Computed values

We ran PET-MAD-S 1.6 (machine-learned potential) on V_Sc^{0} (6-fold site) in rhombohedral Sc4C2F in R-3m, rhombohedral (28-atom cell, μi = μi(pure element)) and found that its formation energy is 2.90 eV.
We ran rev-vdW-DF2 on V_Au^{0} (next to 4 Al and 8 Pd) in tetragonal Pd4Au3Al in I4/mmm, tetragonal (32-atom cell, μi = μi(pure element)) (remark: doubtful: it includes the strain energy of another functional's geometry) and found that its formation energy is 1.00 eV.
We ran OFR2 on a neutral As vacancy in Al2PAs in C2/m (32-atom cell, from the pure elements) (remark: doubtful: it includes the strain energy of another functional's geometry) and found that its formation energy is 1.52 eV.
When V_Pt^{0} (next to 10 Pt and 2 Sb) in tetragonal Pt8Sb in I4/mmm, tetragonal (in the antimony-rich limit, using a cell of 27 atoms) is calculated with MS1 (remark: doubtful: it includes the strain energy of another functional's geometry), the formation energy is 0.25 eV.
We ran GGA-PBEsol on Ti_Rh^{0} in tetragonal TiRh2Si in I4/mmm, tetragonal (32-atom cell, μi = μi(pure element)) and found that its formation energy is 0.88 eV.
When a neutral W vacancy in WMoSiGe3 in Cm (36-atom cell, from the pure elements) is calculated with PET-OMat-S (machine-learned potential), the formation energy is 1.96 eV.
We ran DFT-LDA on O_i^{0} in perovskite LaZrNO2 (40-atom cell, μi = μi(pure element)) (remark: doubtful: it includes the strain energy of another functional's geometry) and found that its formation energy is -1.88 eV.
We ran DFT-LDA on a neutral Sc-on-Pt antisite (11-fold site) in ScPt5P in P4/mmm (28-atom cell, from the pure elements) (remark: doubtful: it includes the strain energy of another functional's geometry) and found that its formation energy is -0.68 eV.
We ran r2SCAN+SOC on a neutral Hg vacancy (site 1 of 3) in CdHg3ZnSe5 in Imm2 (30-atom cell, from the pure elements) (remark: doubtful: it includes the strain energy of another functional's geometry) and found that its formation energy is 2.41 eV.
We ran r2SCAN+rVV10 on Pb_i^{0} in rhombohedral Sc2PbZrO6 in R3, rhombohedral (30-atom cell, μi = μi(pure element)) and found that its formation energy is 6.08 eV.
We ran DFT-LDA on a neutral As vacancy (next to 4 Al) in InAl3P2As2 in P3m1 (32-atom cell, from the pure elements) (remark: doubtful: it includes the strain energy of another functional's geometry) and found that its formation energy is 4.05 eV.
When V_Y^{0} in trigonal Mg3Y3RhCuZn in P3, trigonal (27-atom cell, μi = μi(pure element)) is calculated with r2SCAN+SOC (remark: doubtful: it includes the strain energy of another functional's geometry), the formation energy is 2.88 eV.
We ran GGA-PBEsol on Na_Li^{0} in monoclinic NaLiH2S2 in C2, monoclinic (24-atom cell, μi = μi(pure element)) and found that its formation energy is 0.54 eV.
When a neutral Sr interstitial in Sr5Ag3 in Fmmm (32-atom cell, Sr-rich) is calculated with AM05 (remark: doubtful: it includes the strain energy of another functional's geometry), the formation energy is 1.34 eV.
We ran r2SCAN+D3(BJ)-ATM+SOC on Ga_i^{0} in tetragonal Ba2In3Ga4Sn in P-4m2, tetragonal (30-atom cell, μi = μi(pure element)) (remark: doubtful: it includes the strain energy of another functional's geometry) and found that its formation energy is 1.60 eV.
When a neutral Zr-on-V antisite in VZrCN in R-3m (32-atom cell, from the pure elements) is calculated with r2SCAN+SOC, the formation energy is -1.68 eV.
When V_Cd^{0} (site 1 of 2) in triclinic CdSnSe2 in P-1, triclinic (24-atom cell, μi = μi(pure element)) is calculated with HSE (remark: doubtful: it includes the strain energy of another functional's geometry), the formation energy is 1.10 eV.
When P_Sb^{0} in monoclinic GaAl2P2Sb in Cm, monoclinic (54-atom cell, μi = μi(pure element)) is calculated with r2SCAN+D3(BJ), the formation energy is -0.85 eV.
When Vac_W^{0} (15-fold site) in rhombohedral V8W5 in R-3m, rhombohedral (in the vanadium-rich limit, using a cell of 52 atoms) is calculated with PET-OMat-S (machine-learned potential), the formation energy is 4.33 eV.
When a neutral Ta vacancy (3-fold site) in Ta4IrC2 in P21/m (28-atom cell, from the pure elements) is calculated with GGA-PBEsol, the formation energy is 3.99 eV.
We ran PET-OMAD-S (machine-learned potential) on V_Ta^{0} in tetragonal Ti2TaSn in P4_2/mmc, tetragonal (32-atom cell, μi = μi(pure element)) and found that its formation energy is 1.42 eV.
When V_Sn^{0} in orthorhombic BaSn2O3 in Pnna, orthorhombic (24-atom cell, μi = μi(pure element)) is calculated with r2SCAN+D3(BJ), the formation energy is 3.13 eV.
When a neutral Ta-on-Al antisite (site 2 of 4) in TiTaPt2Al4 in Pmm2 (32-atom cell, from the pure elements) is calculated with vdW-DF2 (remark: doubtful: it includes the strain energy of another functional's geometry), the formation energy is 0.38 eV.
When V_Te^{0} (site 1 of 7) in monoclinic WMo3STe7 in Cm, monoclinic (24-atom cell, μi = μi(pure element)) is calculated with HSE (remark: doubtful: it includes the strain energy of another functional's geometry), the formation energy is 2.86 eV.
We ran GGA-PBEsol on O_i^{0} in cubic MnCu3Te4 in P-43m, cubic (32-atom cell, μi = μi(pure element)) and found that its formation energy is 0.43 eV.
When Sb_i^{0} in monoclinic In2Ga3AlSb6 in Pm, monoclinic (24-atom cell, μi = μi(pure element)) is calculated with DFT-LDA (remark: doubtful: it includes the strain energy of another functional's geometry), the formation energy is 2.53 eV.
We ran r²SCAN on a neutral In-on-As antisite in rock-salt InAs in Fm-3m (32-atom cell, In-rich) (remark: doubtful) and found that its formation energy is -0.13 eV.
When Nb_i^{0} in orthorhombic NaBaNb2O6 in Cmmm, orthorhombic (30-atom cell, μi = μi(pure element)) is calculated with DFT-LDA (remark: doubtful: it includes the strain energy of another functional's geometry), the formation energy is 2.38 eV.
We ran GGA-PBEsol on V_As^{0} in hexagonal SrIr6SiAs3 in P-6m2, hexagonal (33-atom cell, μi = μi(pure element)) and found that its formation energy is 2.54 eV.
When Rh_Zr^{0} in cubic MgZrRhNi in F-43m, cubic (32-atom cell, μi = μi(pure element)) is calculated with PET-OMat-S (machine-learned potential), the formation energy is 1.44 eV.
We ran r2SCAN+D4 on V_Cu^{0} in tetragonal AgCu2Al2 in P4/mbm, tetragonal (40-atom cell, μi = μi(pure element)) and found that its formation energy is 0.42 eV.
We ran DFT-LDA on V_Se^{0} (site 2 of 3) in trigonal Hf2TaSe3Te3 in P3m1, trigonal (36-atom cell, μi = μi(pure element)) (remark: doubtful: it includes the strain energy of another functional's geometry) and found that its formation energy is 4.31 eV.